Calculated properties

Formula & System & Functional & Remark & Result \\
\hline
gas-phase dissociative ionization e⁻ + Ga(CH2Ph)Cl2 → Ga(CH2Ph)Cl⁺ + Cl + 2 e⁻ & - & ωB97M-V//ωB97X-D3(BJ) & not checked against measurements & 0 K thermochemical threshold energy 11.06 eV \\
In-Ga-Zn oxide (amorphous, 1:1:2 metal atomic ratio) & O atom (bonded to 2 In, 1 Ga and 1 Zn at 1.82 to 2.27 Å), pristine, quenched model 2 & r2SCAN with semicore states & such values missed their lab check; a learned potential made the glass & ¹⁷O C_Q -3.06 MHz \\